1. alpha-quartz SiO2 [P3221], Os on Si's site, charge -1, spin 3/2, about C2 symmetry, nucleus: O with 2 Si at 1.61 to 1.63 Å, 3.47 Å from the atom with the most spin, mean of 2 alike: r2SCAN on HSE06 geometries (remark: in a test radical the isotropic part was over 25% off the all-electron value) isotropic hyperfine interaction with the oxygen-17 nucleus 0.50 MHz, anisotropic part b of the ¹⁷O hyperfine interaction (A∥ = a$_{iso}$ + 2b) -0.21 MHz
2. monoclinic HfO2 [P21/c], In on Hf's site next to In on Hf's site, charge 0, atom: O with 1 O at 1.50 Å, 1 In at 2.16 Å and 1 Hf at 2.22 Å, 2.2 Å from the defect: r2SCAN ΔSCF (remark: such values missed their lab check) O 1s binding energy shift with respect to the corresponding site in the pristine bulk 2.35 eV, O 1s core-level binding energy shift relative to the average over O sites in the perfect crystal 2.10 eV, initial-state O 1s binding-energy shift with respect to the corresponding site in the pristine crystal 2.42 eV, final-state relaxation contribution to the O 1s BE shift from the perfect-lattice value at the same site -0.07 eV